DFT results

According to HSE06, the (11-20) surface plane of Sn2GeSe3 (P3m1, No. 156) (6.2-Å-thick slab) has a CBM depth below vacuum of 3.93 eV.
According to LDA, the (010) surface plane of Cd2MgO3 (Cc, No. 9) (5.2-Å-thick slab) has a CBM depth below vacuum of 4.53 eV.